First-principles data

Calculations on Ti2CuAl3(10-10) [P63/mmc] (13.3 Å slab) with DFT-PBEsol yield a density of states within about 0.2 eV of the Fermi energy of 0.870 states/eV per atom, a DOS spin polarization near EF of -9.56 % and a largest local magnetic moment (spin contribution) of 0.517 μ_B. Calculations on Pd2Cu(101) [I4/mmm] (13.2 Å slab) with DFT-HSE06 yield a density of states within about 0.2 eV of the Fermi energy of 0.505 states/eV per atom.